Computed values

When hexagonal RbY2TlS4 [P-6m2] is calculated with PBEsol, the lowest Γ-point phonon frequency excluding acoustic modes (imaginary reported as negative) is 42.34 cm⁻¹, the ⟨ε_∞⟩ is 6.113, the lattice thermal conductivity at room temperature, averaged over x, y and z is 2.126 W m-1 K-1, the 300 K lattice thermal conductivity (LTC) transverse to the c axis is 2.752 W m-1 K-1, the κ_L along the c axis at room temperature is 0.875 W m-1 K-1 and the Tr(κ_L)/3 at room temperature with zero isotopic mass variance is 2.136 W m-1 K-1.
When Ga5Al3TeSe7 [P3m1] (-2.25% biaxial strain in the (0001) plane) is calculated with r2SCAN+D3(BJ), the lowest Γ-point phonon frequency excluding acoustic modes (imaginary reported as negative) is 12.01 cm⁻¹.